Calculated properties

- Al2SeS (#160): PBE+D3(BJ) lattice constant a 3.638 Å, lattice constant c 23.95 Å
- wurtzite ZnO (P63mc), (10-10) surface, 11.4 Å film: LDA calculated band gap 1.11 eV [observed: bulk ZnO (P63mc): band gap = 3.35 eV (300 K)]
- Ni2Cu3 (I4/mmm), (110) surface, 5.3 Å film: MEAM (force field) surface energy 1.53 J/m²
- BeSiCS, isolated sheet: r2SCAN+D3(BJ) (remark: doubtful) electron affinity 4.31 eV
- Zn4S3Se (#156), (11-20)-oriented surface, t_film = 7.6 Å: PBE+D3 calculated band gap 2.68 eV
- Al8C4S3O (R3m): PBE+D2 (remark: doubtful: it includes the strain energy of another functional's geometry) formation energy -0.67 eV per atom
- Sr2HfSnO6 (I4/m): GGA-PBEsol static dielectric constant 23.8
- Bi5SbTe5Se (#156): LDA energy of mixing from Bi6Te5Se and Sb6Te5Se in the P3m1 structure 5.147 meV/atom